Calculated properties

RPBE//rev-vdW-DF2 run on an adlayer of CH on Mo(110), 1.12 nm² cell (remark: at best metastable in rev-vdW-DF2; lies above a mixture of thinner and denser layers in rev-vdW-DF2) finished: integral formation energy per adsorbate at 12.5 nm⁻², CH4(g)/H2(g) references = 1.42 eV
rev-vdW-DF2 run on adsorbed SiF on the Ru/Si-terminated (110) surface of CsCl-type RuSi, supercell area of 0.97 nm² (remark: not checked against measurements; the surface itself rearranges; at best metastable in rev-vdW-DF2; a forced packing, past saturation) finished: adlayer energy of formation normalized per adsorbate, 15.4 adsorbates per nm², reference gases HF, SiH4 and H2 = -0.94 eV
RPBE//rev-vdW-DF2 run on layer of adsorbed CH2CHCH2 on silicon-terminated NiSi2 (111), supercell area of 1.15 nm² (remark: not checked against measurements; the surface itself rearranges; a forced packing, past saturation) finished: integral formation energy per adsorbate at 8.7 nm⁻², CH4(g)/H2(g) references = 4.52 eV, integral formation energy per adsorbate at 9.5 nm⁻², CH4(g)/H2(g) references = 5.03 eV
r2SCAN+rVV10//rev-vdW-DF2 run on adlayer of iPr-amd on Si-terminated CoSi2(111), 1.49 nm² cell, iPr-amd: N,N'-diisopropylacetamidinate (remark: not checked against measurements) finished: adlayer energy of formation normalized per adsorbate, 0.7 adsorbates per nm², reference gases CH4, NH3 and H2 = 5.83 eV, adlayer energy of formation normalized per adsorbate, 1.3 adsorbates per nm², reference gases CH4, NH3 and H2 = 5.99 eV, adlayer energy of formation normalized per adsorbate, 2.0 adsorbates per nm², reference gases CH4, NH3 and H2 = 6.51 eV, adlayer energy of formation normalized per adsorbate, 2.7 adsorbates per nm², reference gases CH4, NH3 and H2 = 7.23 eV
optB88-vdW//rev-vdW-DF2 run on layer of adsorbed CH3O on Si-terminated TiSi(210) (lattice parameters b < c < a), supercell area of 0.97 nm² (remark: not checked against measurements; the surface itself rearranges; at best metastable in rev-vdW-DF2; may be far too high, as forms that rebuild the surface were set aside) finished: adlayer energy of formation normalized per adsorbate, 14.4 adsorbates per nm², reference gases CH4, H2O and H2 = 1.06 eV
RPBE//rev-vdW-DF2 run on an adlayer of acac on Ir(211), 1.82 nm² cell, acac: acetylacetonate (remark: not checked against measurements) finished: adlayer energy of formation normalized per adsorbate, 0.5 adsorbates per nm², reference gases CH4, H2O and H2 = 5.27 eV, adlayer energy of formation normalized per adsorbate, 1.1 adsorbates per nm², reference gases CH4, H2O and H2 = 5.30 eV, adlayer energy of formation normalized per adsorbate, 1.6 adsorbates per nm², reference gases CH4, H2O and H2 = 5.61 eV, adlayer energy of formation normalized per adsorbate, 2.2 adsorbates per nm², reference gases CH4, H2O and H2 = 5.68 eV, adlayer energy of formation normalized per adsorbate, 2.7 adsorbates per nm², reference gases CH4, H2O and H2 = 6.02 eV, adlayer energy of formation normalized per adsorbate, 4.4 adsorbates per nm², reference gases CH4, H2O and H2 = 7.08 eV
r2SCAN+rVV10//rev-vdW-DF2 run on an adlayer of SiCl on Si-terminated MnP-type RhSi(011) (axes b < a < c), 1.58 nm² cell (remark: not checked against measurements) finished: adlayer energy of formation normalized per adsorbate, 12.6 adsorbates per nm², reference gases SiH4, HCl and H2 = -0.79 eV
r2SCAN+rVV10//rev-vdW-DF2 run on layer of O adatoms on Si-terminated IrSi (011) (axes b < a < c), supercell area of 1.57 nm² (remark: not checked against measurements; lies above a mixture of thinner and denser layers in rev-vdW-DF2) finished: average formation energy per adsorbate with respect to O2 gas, 2.5 adsorbates/nm² = -2.40 eV
optB88-vdW//rev-vdW-DF2 run on adsorbed CH3CH(CH3)O layer on the Si-terminated (021) surface of C49-phase TiSi2 (lattice constants a < c < b), supercell area of 1.36 nm² (remark: not checked against measurements) finished: adlayer energy of formation normalized per adsorbate, 5.2 adsorbates per nm², reference gases CH4, H2O and H2 = 0.91 eV, adlayer energy of formation normalized per adsorbate, 5.9 adsorbates per nm², reference gases CH4, H2O and H2 = 1.13 eV
r2SCAN+rVV10//rev-vdW-DF2 run on layer of F adatoms on Si-terminated PtSi (011) (axes b < a < c), supercell area of 1.58 nm² (remark: not checked against measurements) finished: average formation energy per adsorbate with respect to F2 gas, 0.6 adsorbates/nm² = -4.85 eV, average formation energy per adsorbate with respect to F2 gas, 2.5 adsorbates/nm² = -4.86 eV, average formation energy per adsorbate with respect to F2 gas, 5.1 adsorbates/nm² = -4.87 eV
r2SCAN+rVV10//rev-vdW-DF2 run on adlayer of dmpd on Ru(10-11), 0.93 nm² cell, dmpd: 2,4-dimethylpentadienyl (remark: not checked against measurements) finished: integral formation energy per adsorbate at 1.1 nm⁻², CH4(g)/H2(g) references = 4.08 eV, integral formation energy per adsorbate at 2.2 nm⁻², CH4(g)/H2(g) references = 4.65 eV
rev-vdW-DF2 run on C adatom overlayer on W(110), supercell area of 1.14 nm² (remark: lies above a mixture of thinner and denser layers in rev-vdW-DF2) finished: integral formation energy per adsorbate at 5.3 nm⁻², CH4(g)/H2(g) references = 0.81 eV
RPBE//rev-vdW-DF2 run on adsorbed O atoms on the Ni-terminated δ-Ni2Si(100) facet (b < a < c setting), supercell area of 1.05 nm² (remark: not checked against measurements; the surface itself rearranges; may be far too high, as forms that rebuild the surface were set aside) finished: average formation energy per adsorbate with respect to O2 gas, 12.4 adsorbates/nm² = -1.97 eV, average formation energy per adsorbate with respect to O2 gas, 13.4 adsorbates/nm² = -1.91 eV
optB88-vdW//rev-vdW-DF2 run on an adlayer of CN on Si-terminated Mo5Si3(110), 1.01 nm² cell (remark: not checked against measurements; the surface itself rearranges) finished: adlayer energy of formation normalized per adsorbate, 9.9 adsorbates per nm², reference gases CH4, NH3 and H2 = 2.66 eV, adlayer energy of formation normalized per adsorbate, 10.9 adsorbates per nm², reference gases CH4, NH3 and H2 = 2.77 eV
rev-vdW-DF2 run on CN-covered Al-terminated γ-TiAl(110), supercell area of 1.37 nm² (remark: not checked against measurements) finished: adlayer energy of formation normalized per adsorbate, 0.7 adsorbates per nm², reference gases CH4, NH3 and H2 = 1.34 eV, adlayer energy of formation normalized per adsorbate, 2.9 adsorbates per nm², reference gases CH4, NH3 and H2 = 1.21 eV
RPBE//rev-vdW-DF2 run on an adlayer of N(CH3)2 on Si-terminated Mo3Si(110), 1.35 nm² cell (remark: not checked against measurements) finished: adlayer energy of formation normalized per adsorbate, 5.2 adsorbates per nm², reference gases CH4, NH3 and H2 = 2.74 eV, adlayer energy of formation normalized per adsorbate, 5.9 adsorbates per nm², reference gases CH4, NH3 and H2 = 3.00 eV
rev-vdW-DF2 run on layer of NH adsorbed on the silicon-terminated (10-11) face of hexagonal-phase MoSi2, supercell area of 1.07 nm² (remark: not checked against measurements; the surface itself rearranges; lies above a mixture of thinner and denser layers in rev-vdW-DF2; may be far too high, as forms that rebuild the surface were set aside) finished: integral formation energy per adsorbate at 16.9 nm⁻², NH3(g)/H2(g) references = -0.23 eV
optB88-vdW//rev-vdW-DF2 run on HCOO(ads) on Pt(111), supercell area of 1.29 nm² finished: adlayer energy of formation normalized per adsorbate, 0.8 adsorbates per nm², reference gases H2O, CH4 and H2 = 1.59 eV, adlayer energy of formation normalized per adsorbate, 2.3 adsorbates per nm², reference gases H2O, CH4 and H2 = 1.54 eV, adlayer energy of formation normalized per adsorbate, 3.9 adsorbates per nm², reference gases H2O, CH4 and H2 = 1.54 eV, adlayer energy of formation normalized per adsorbate, 4.7 adsorbates per nm², reference gases H2O, CH4 and H2 = 1.54 eV, adlayer energy of formation normalized per adsorbate, 6.2 adsorbates per nm², reference gases H2O, CH4 and H2 = 1.54 eV, adlayer energy of formation normalized per adsorbate, 7.0 adsorbates per nm², reference gases H2O, CH4 and H2 = 1.54 eV
rev-vdW-DF2 run on C5H5 overlayer on Al-terminated Al3Ta(110), supercell area of 1.86 nm² (remark: not checked against measurements) finished: integral formation energy per adsorbate at 3.8 nm⁻², CH4(g)/H2(g) references = 5.28 eV, integral formation energy per adsorbate at 4.3 nm⁻², CH4(g)/H2(g) references = 5.42 eV, integral formation energy per adsorbate at 4.8 nm⁻², CH4(g)/H2(g) references = 5.76 eV, integral formation energy per adsorbate at 5.4 nm⁻², CH4(g)/H2(g) references = 6.03 eV
optB88-vdW//rev-vdW-DF2 run on NiAl(100)-Al surface carrying an atomic C adlayer, supercell area of 1.0 nm² (remark: not checked against measurements; the surface itself rearranges; at best metastable in rev-vdW-DF2) finished: integral formation energy per adsorbate at 10.0 nm⁻², CH4(g)/H2(g) references = 1.80 eV
RPBE//rev-vdW-DF2 run on I-adatom-covered HfSi(210) (Si-terminated, axes b < c < a), supercell area of 1.07 nm² (remark: not checked against measurements) finished: average formation energy per adsorbate with respect to I2 gas, 6.5 adsorbates/nm² = -1.07 eV, average formation energy per adsorbate with respect to I2 gas, 7.5 adsorbates/nm² = -0.83 eV
r2SCAN+rVV10//rev-vdW-DF2 run on an adlayer of atomic Si on Al-terminated θ-CuAl2(001), 1.46 nm² cell (remark: not checked against measurements; at best metastable in rev-vdW-DF2) finished: integral formation energy per adsorbate at 16.4 nm⁻², SiH4(g)/H2(g) references = 0.12 eV, integral formation energy per adsorbate at 17.8 nm⁻², SiH4(g)/H2(g) references = 0.18 eV
optB88-vdW//rev-vdW-DF2 run on adsorbed layer of atomic oxygen on NiSi(010) (Ni/Si-terminated, cell axes b < a < c), supercell area of 1.16 nm² (remark: not checked against measurements) finished: average formation energy per adsorbate with respect to O2 gas, 0.9 adsorbates/nm² = -3.74 eV, average formation energy per adsorbate with respect to O2 gas, 3.5 adsorbates/nm² = -3.75 eV
optB88-vdW//rev-vdW-DF2 run on an adlayer of atomic H on Si/Ti-terminated Ti5Si3(0001), 1.44 nm² cell (remark: not checked against measurements; lies above a mixture of thinner and denser layers in rev-vdW-DF2; its magnetic state may differ from rev-vdW-DF2's) finished: average formation energy per adsorbate with respect to H2 gas, 8.3 adsorbates/nm² = -0.54 eV, average formation energy per adsorbate with respect to H2 gas, 12.5 adsorbates/nm² = -0.41 eV
RPBE//rev-vdW-DF2 run on CH3C(ads) on Rh(211), supercell area of 1.07 nm² finished: integral formation energy per adsorbate at 0.9 nm⁻², CH4(g)/H2(g) references = 1.58 eV, integral formation energy per adsorbate at 2.8 nm⁻², CH4(g)/H2(g) references = 1.68 eV, integral formation energy per adsorbate at 3.7 nm⁻², CH4(g)/H2(g) references = 1.73 eV, integral formation energy per adsorbate at 5.6 nm⁻², CH4(g)/H2(g) references = 1.84 eV, integral formation energy per adsorbate at 7.5 nm⁻², CH4(g)/H2(g) references = 2.00 eV, integral formation energy per adsorbate at 8.4 nm⁻², CH4(g)/H2(g) references = 2.14 eV
optB88-vdW//rev-vdW-DF2 run on an adlayer of (CH3)3CN on Si-terminated tetragonal WSi2(112), 1.66 nm² cell (remark: not checked against measurements) finished: adlayer energy of formation normalized per adsorbate, 0.6 adsorbates per nm², reference gases CH4, NH3 and H2 = 1.60 eV, adlayer energy of formation normalized per adsorbate, 1.2 adsorbates per nm², reference gases CH4, NH3 and H2 = 1.60 eV, adlayer energy of formation normalized per adsorbate, 1.8 adsorbates per nm², reference gases CH4, NH3 and H2 = 1.66 eV, adlayer energy of formation normalized per adsorbate, 2.4 adsorbates per nm², reference gases CH4, NH3 and H2 = 1.68 eV, adlayer energy of formation normalized per adsorbate, 4.2 adsorbates per nm², reference gases CH4, NH3 and H2 = 2.44 eV
optB88-vdW//rev-vdW-DF2 run on adsorbed CH layer on N-terminated ε-phase TaN(10-11), supercell area of 1.12 nm² (remark: not checked against measurements) finished: integral formation energy per adsorbate at 10.7 nm⁻², CH4(g)/H2(g) references = 1.76 eV
RPBE//rev-vdW-DF2 run on an adlayer of Me-amd on Co/Si-terminated CoSi(100), 1.56 nm² cell, Me-amd: N,N'-dimethylacetamidinate (remark: not checked against measurements; a forced packing, past saturation) finished: adlayer energy of formation normalized per adsorbate, 5.1 adsorbates per nm², reference gases CH4, NH3 and H2 = 7.66 eV
RPBE//rev-vdW-DF2 run on CHC(ads) on RhAl(110), mixed Al–Rh termination, supercell area of 1.01 nm² (remark: not checked against measurements) finished: integral formation energy per adsorbate at 1.0 nm⁻², CH4(g)/H2(g) references = 3.76 eV, integral formation energy per adsorbate at 2.0 nm⁻², CH4(g)/H2(g) references = 3.77 eV, integral formation energy per adsorbate at 4.0 nm⁻², CH4(g)/H2(g) references = 3.75 eV, integral formation energy per adsorbate at 4.9 nm⁻², CH4(g)/H2(g) references = 4.00 eV, integral formation energy per adsorbate at 5.9 nm⁻², CH4(g)/H2(g) references = 4.20 eV, integral formation energy per adsorbate at 7.9 nm⁻², CH4(g)/H2(g) references = 4.53 eV
r2SCAN+rVV10//rev-vdW-DF2 run on an adlayer of (CH3)3CN on Si-terminated TaSi2(10-12), 1.53 nm² cell (remark: not checked against measurements; the surface itself rearranges; may be far too high, as forms that rebuild the surface were set aside) finished: adlayer energy of formation normalized per adsorbate, 4.6 adsorbates per nm², reference gases CH4, NH3 and H2 = 3.15 eV
r2SCAN+rVV10//rev-vdW-DF2 run on CHC(ads) on TiN(100), mixed N–Ti termination, supercell area of 1.07 nm² (remark: not checked against measurements; at best metastable in rev-vdW-DF2) finished: integral formation energy per adsorbate at 10.2 nm⁻², CH4(g)/H2(g) references = 4.89 eV
r2SCAN+rVV10//rev-vdW-DF2 run on overlayer of OH species on the ScSi(010) slab terminated by both Sc and Si atoms (bulk axes c < a < b), supercell area of 1.16 nm² (remark: not checked against measurements; the surface itself rearranges; may be far too high, as forms that rebuild the surface were set aside) finished: integral formation energy per adsorbate at 14.6 nm⁻², H2O(g)/H2(g) references = -1.48 eV, integral formation energy per adsorbate at 15.5 nm⁻², H2O(g)/H2(g) references = -1.38 eV